Computed values

Crystal; System; Theory; Remark; Result
zircon-type HfSiO4; complex of B substituting for Si and P substituting for Si, charge 0, Cs symmetry, local vibrational mode: the highest of 6; r2SCAN; "its lab check passed, but had no case like this; may lie within the host's longitudinal optical band"; harmonic vibrational frequency 1138 1/cm
bare AlN(10-10); "Cl atom (bonded to Si, and to Al of the surface; one of 2 alike) of intact adsorbed Si2Cl6, coverage 1.08 per nm²"; r²SCAN ΔSCF on r²SCAN+rVV10 geometries; "not checked against measurements; at best metastable, as a reacted form is lower"; "Cl 2p3/2 binding energy minus that of Cl bonded to Si in gaseous Si2Cl6 -0.19 eV; ΔBE_initial(Cl 2p3/2) vs. Cl bonded to Si in Si2Cl6(g) 1.21 eV; Cl 2p3/2 core-level shift minus its initial-state part, relative to Cl bonded to Si in gas-phase Si2Cl6 -1.40 eV"